DFT results

crystal	space group	system	method	remark	W_sep(with S) − W_sep(pure) per S atom for rigid cleavage [eV]	σ_max of the rigid traction–separation curve (estimated at the r²SCAN peak position) [GPa]	peak traction change Δσ_max/σ_max,0 relative to the pure crystal (estimated at the r²SCAN peak opening) [%]
tantalum mononitride	P-6m2	cleavage through a sheet of S on N sites in the (10-10) plane, WC-type, 1/4 S per primitive surface cell (2.95 per nm²), neutral, cleavage plane between layers spaced 1.70 Å, one side N-terminated, the other Ta-terminated	PBEsol on rescaled r2SCAN geometries	not checked against measurements; may be of another magnetic state	-2.44	58.4	-7.2